| Crystal | Case | Theory | Remark | Result |
|---|---|---|---|---|
| bare, unpassivated (110) RuAl | C atom (bonded to 3 H and C) of intact adsorbed EtNH2, adsorbed at an areal density of 1.00/nm² | PBEsol ΔSCF on r²SCAN+rVV10 geometries | its lab check passed, but had no case like this | BE(C 1s) relative to the Fermi edge with single-line experimental calibration 284.86 eV |
| silicon adatom on free-standing single-layer 1T-SnS2 | - | r²SCAN+rVV10 | at one charge the adatom has sunk in, nearly as a split interstitial; the same atoms are lower as another defect; such values missed their lab check | (2+/+) thermodynamic transition level above the valence band edge -0.06 eV; (2+/+) thermodynamic transition level below the conduction band edge 2.01 eV; vacuum-aligned ε(+2/+1) -7.17 eV; (+/0) thermodynamic transition level above the valence band edge 2.11 eV; donor ionization energy (+/0) -0.16 eV; vacuum-aligned ε(+1/0) -5.00 eV |